Calculated properties

CoNi2 (Immm) / r²SCAN / pressure coefficient dω/dp of the highest optical phonon 2.5 cm-1/GPa / mode Grüneisen parameter γ of the highest optical phonon 2.09 / lowest mode Grüneisen constant from 50 cm-1 upwards 1.76 / bulk modulus 223 GPa
Ti2Ni21B6 (Fm-3m) / r²SCAN / pressure coefficient dω/dp of the highest optical phonon 4.1 cm-1/GPa / mode Grüneisen parameter γ of the highest optical phonon 1.75 / lowest mode Grüneisen constant from 50 cm-1 upwards 1.3 / bulk modulus 248 GPa
Nb4CoP (P4/mcc) / r²SCAN / pressure coefficient dω/dp of the highest optical phonon 3.6 cm-1/GPa / mode Grüneisen parameter γ of the highest optical phonon 2.10 / lowest mode Grüneisen constant from 50 cm-1 upwards 0.9 / bulk modulus 204 GPa
BaV3O8 (P21/m) / r2SCAN+U / pressure coefficient dω/dp of the highest optical phonon 2.3 cm-1/GPa / mode Grüneisen parameter γ of the highest optical phonon 0.15 / bulk modulus 68 GPa
RbBi2 (Fd-3m) / r2SCAN+rVV10 / pressure coefficient dω/dp of the highest optical phonon 4.6 cm-1/GPa / mode Grüneisen parameter γ of the highest optical phonon 2.00 / lowest mode Grüneisen constant from 50 cm-1 upwards 1.5 / bulk modulus 34 GPa
HfCuSiAs (P4/nmm) / r²SCAN / pressure coefficient dω/dp of the highest optical phonon 3.3 cm-1/GPa / mode Grüneisen parameter γ of the highest optical phonon 1.39 / lowest mode Grüneisen constant from 50 cm-1 upwards 1.01 / bulk modulus 134 GPa
chalcopyrite copper gallium telluride / r2SCAN+rVV10 / pressure coefficient dω/dp of the highest optical phonon 5.3 cm-1/GPa / mode Grüneisen parameter γ of the highest optical phonon 1.46 / lowest mode Grüneisen constant from 50 cm-1 upwards -1.3 / bulk modulus 58 GPa [lab value: bulk modulus = 44 GPa (chalcopyrite)]
Ba3Al10GeO20 (C2/m) / r²SCAN / pressure coefficient dω/dp of the highest optical phonon 5.4 cm-1/GPa / mode Grüneisen parameter γ of the highest optical phonon 0.77 / lowest mode Grüneisen constant from 50 cm-1 upwards -0.2 / bulk modulus 136 GPa
α-quartz GeO2 (P3121) / r²SCAN / pressure coefficient dω/dp of the highest optical phonon -1.8 cm-1/GPa / mode Grüneisen parameter γ of the highest optical phonon -0.08 / lowest mode Grüneisen constant from 50 cm-1 upwards -0.23 / bulk modulus 40 GPa [lab value: bulk modulus = 34.3 GPa (quartz structure, isothermal, no pressure derivative given, static compression)]
ordered W0.25Mo0.75 (P2/m) / r²SCAN / pressure coefficient dω/dp of the highest optical phonon 2.0 cm-1/GPa / mode Grüneisen parameter γ of the highest optical phonon 2.16 / lowest mode Grüneisen constant from 50 cm-1 upwards 0.94 / bulk modulus 284 GPa
Cd3BeSe4 (P-43m) / r2SCAN+rVV10 / pressure coefficient dω/dp of the highest optical phonon 13.7 cm-1/GPa / mode Grüneisen parameter γ of the highest optical phonon 1.93 / lowest mode Grüneisen constant from 50 cm-1 upwards -1.2 / bulk modulus 60 GPa
Heusler Ni2ZrGa (Fm-3m) / r²SCAN / pressure coefficient dω/dp of the highest optical phonon 2.4 cm-1/GPa / mode Grüneisen parameter γ of the highest optical phonon 1.78 / lowest mode Grüneisen constant from 50 cm-1 upwards 1.78 / bulk modulus 168 GPa
Mn4Al3 (C2/m) / r²SCAN / pressure coefficient dω/dp of the highest optical phonon 5.4 cm-1/GPa / mode Grüneisen parameter γ of the highest optical phonon 1.20 / lowest mode Grüneisen constant from 50 cm-1 upwards -0.4 / bulk modulus 73 GPa
Mn3Co20B6 (Fm-3m) / r²SCAN / pressure coefficient dω/dp of the highest optical phonon 5.5 cm-1/GPa / mode Grüneisen parameter γ of the highest optical phonon 1.93 / bulk modulus 201 GPa
half-Heusler NbRuSb (F-43m) / r²SCAN / pressure coefficient dω/dp of the highest optical phonon 2.5 cm-1/GPa / mode Grüneisen parameter γ of the highest optical phonon 2.00 / lowest mode Grüneisen constant from 50 cm-1 upwards 2.0 / bulk modulus 182 GPa
ordered Ga0.5Al0.5P (R3m) / r²SCAN / pressure coefficient dω/dp of the highest optical phonon 6.3 cm-1/GPa / mode Grüneisen parameter γ of the highest optical phonon 1.27 / lowest mode Grüneisen constant from 50 cm-1 upwards -1.1 / bulk modulus 89 GPa